3C-GaP, complex of a substitutional cadmium impurity at the gallium site and the hydrogen interstitial (Cd_Ga–Hᵢ), charge 0, atom: P with 1 H at 1.40 Å and 3 Ga at 2.36 Å, 1.4 Å from the defect by r2SCAN meta-GGA -> Bader charge of P (ground state) -0.06 e, change in the Bader charge of P (from the perfect crystal) 0.74 e